Computed values

DFT-PBEsol predicts that PdNi3Ge4 (space group Pm) (remark: doubtful: it includes the strain energy of another functional's geometry) has an energy of formation of -0.38 eV/atom.